| compound | space group | functional | remark | mixing energy relative to YInSc2Al2N6 and YInSc2Ga2N6 in the C2 structure [meV/atom] |
|---|---|---|---|---|
| YInSc2AlGaN6 | C2 | B3LYP | doubtful: it includes the strain energy of another functional's geometry | -2.342 |
| Y2In2Sc4Al3GaN12 | C2 | B3LYP | doubtful: it includes the strain energy of another functional's geometry | -2.262 |